Computed values

rev-vdW-DF2 gives a neutral Zr interstitial in Zr4InN in P2/m (24-atom cell) (remark: doubtful: the average over energy may be far from the value at the Fermi level itself, and can even change the other way) a mean density of states in a window of roughly ±0.4 eV centred on E$_F$ of 0.768 states/eV per atom.
HSE12 gives Sr$_2$Ir$_4$GeSb$_3$ in P$\bar{4}$m2, tetragonal (remark: doubtful: the average over energy may be far from the value at the Fermi level itself, and can even change the other way) a mean density of states in a window of roughly ±0.4 eV centred on E$_F$ of 0.341 states/eV per atom.
SCAN+rVV10 predicts that Te replacing As (next to 3 Sb) in BiSbAs$_2$ in R3m, rhombohedral (substituted fraction x = 1/14) has a mean density of states in a window of roughly ±0.4 eV centred on E$_F$ of 0.275 states/eV per atom.
r²SCAN predicts that L12-ordered CoPt$_3$ has a mean density of states in a window of roughly ±0.4 eV centred on E$_F$ of 0.800 states/eV per atom, a spin polarization P close to the Fermi level of -18.90 % and a maximum site-projected spin moment of 2.236 Bohr magnetons. Experiment gives it an ordered moment of 1.64 μB (Cu3Au type, for Co, atomically ordered).
MVS gives LaYZnAl in F$\bar{4}$3m, cubic a mean density of states in a window of roughly ±0.4 eV centred on E$_F$ of 0.582 states/eV per atom.
rev-vdW-DF2 gives a neutral Ti-on-Hf antisite defect in HfTiN$_2$ in R$\bar{3}$m, rhombohedral (28-site supercell) a mean density of states in a window of roughly ±0.4 eV centred on E$_F$ of 0.414 states/eV per atom.
HSE03 predicts that Mn substituting for Nb in Nb3Rh in Pm-3n (1 in 24) has a mean density of states in a window of roughly ±0.4 eV centred on E$_F$ of 0.616 states/eV per atom, a spin polarization P close to the Fermi level of 4.51 % and a maximum site-projected spin moment of 4.124 Bohr magnetons.
r²SCAN+rVV10 predicts that a neutral Cu-on-Ni antisite defect in NiCu$_2$Si in I$\bar{4}$m2, tetragonal (32-site supercell) has a mean density of states in a window of roughly ±0.4 eV centred on E$_F$ of 0.378 states/eV per atom.
r²SCAN+D3(BJ) gives a neutral Al-on-Mg antisite in SrMgInAl2 in Imm2 (25-atom cell) a mean density of states in a window of roughly ±0.4 eV centred on E$_F$ of 0.247 states/eV per atom.
HISS+SOC gives Hf$_2$ZrPdNiCuAl$_3$ in Pm, monoclinic a mean density of states in a window of roughly ±0.4 eV centred on E$_F$ of 0.402 states/eV per atom.
vdW-DF2 gives S substituting for Te in VPt2Se4Te2 in C2/m (1 in 6) a mean density of states in a window of roughly ±0.4 eV centred on E$_F$ of 0.447 states/eV per atom, a spin polarization P close to the Fermi level of 41.07 %, a net spin magnetization integrated over the cell of 3.432 Bohr magnetons and a maximum site-projected spin moment of 1.532 Bohr magnetons.
HSE predicts that NaCl-type MnN (remark: not the ground state) has a mean density of states in a window of roughly ±0.4 eV centred on E$_F$ of 0.243 states/eV per atom, a spin polarization P close to the Fermi level of 84.50 % and a maximum site-projected spin moment of 3.869 Bohr magnetons. Experiment gives MnN (θ, tetragonally distorted rocksalt, I4/mmm) an ordered moment of 3.3 μB (for Mn, 298 K, neutron powder diffraction).
r²SCAN predicts that a neutral Rh-on-Ir antisite defect in Mo$_2$IrRh$_5$ in Amm2, orthorhombic (32-site supercell) has a mean density of states in a window of roughly ±0.4 eV centred on E$_F$ of 0.764 states/eV per atom.
r²SCAN+SOC predicts that Ca$_2$Pt$_5$P$_2$ in P4/mmm, tetragonal has a mean density of states in a window of roughly ±0.4 eV centred on E$_F$ of 0.316 states/eV per atom.
r²SCAN+D3(BJ)-ATM predicts that Sb replacing Te (site 1 of 3) in TiPt$_2$Se$_3$Te$_3$ in P3m1, trigonal (substituted fraction x = 1/12) has a mean density of states in a window of roughly ±0.4 eV centred on E$_F$ of 0.371 states/eV per atom, a spin polarization P close to the Fermi level of 31.98 %, a net spin magnetization integrated over the cell of 1.305 Bohr magnetons and a maximum site-projected spin moment of 0.377 Bohr magnetons.
r²SCAN gives a neutral La monovacancy in LaRuIn$_5$ in P4/mmm, tetragonal (28-site supercell) a mean density of states in a window of roughly ±0.4 eV centred on E$_F$ of 0.519 states/eV per atom.